DFT results

the (20-21) ruthenium grain boundary containing an interstitial sulfur impurity in cavity 3 was studied in r²SCAN, where its segregation energy per defect equals -0.72 eV, its boundary energy equals 0.53 J/m², its excess volume equals 0.602 Å and its specific resistance equals 0.704 fΩ m².